Calculated properties

crystal; symmetry; method; bandgap calculated with spin–orbit coupling (SOC) [eV]; measured
Mg4Ir7Si6; Im-3m; DFT (r2SCAN); 0.00; -
Ba₈RhPt₂Au; P2/m; DFT (r2SCAN); 0.00; -
V₄CTe₅; C2/m; r2SCAN+rVV10; 0.00; -
Ag₃Sb; Pmmn; hybrid DFT (HSE06); 0.00; Ag3Sb (phase not stated): band gap = 0 eV (metallic, no gap)
GdOsB₄; Pbam; DFT (r2SCAN); 0.00; -
CaAgAu₄In₂; R-3m; DFT (r2SCAN); 0.00; -
Sc₂Rh₅SnGe₂; P4/mbm; DFT (r2SCAN); 0.00; -
YAu2Ga2; P4/nmm; DFT (r2SCAN); 0.00; -